| Formula | Symmetry | Functional | CBM effective mass [mₑ] |
|---|---|---|---|
| Au₂CuPS₄ | I-4 | SCAN+rVV10 | 0.13 |